Within PBEsol, CdGa₂Se₂Te₂ in C2, monoclinic (keeping the MgGa₂Se₂Te₂ lattice) is found to have a mean distance to the closest neighbouring atom of 2.519 Å and an average Cd-site bond length (4 nearest neighbors) of 2.728 Å.
Within r2SCAN, BaMnGe in P4/nmm, tetragonal (-3% (100) biaxial strain, out-of-plane dimension fixed) is found to have a mean distance to the closest neighbouring atom of 2.844 Å, a minimum first-shell distance around Ba of 3.394 Å and a longest Ba–X distance (X = first-shell neighbor) of 3.669 Å.